DFT results

formula	symmetry	case	method	heat of solution of Sn on Ir's site [eV]	heat of solution of Sn on Ir's site at saturation [eV]	change of volume by one atom of Sn on Ir's site [Å³]
Ir3Rh7	C2/m	dilute-limit Sn incorporation	DFT (PBEsol)	-0.86	0.24	4.7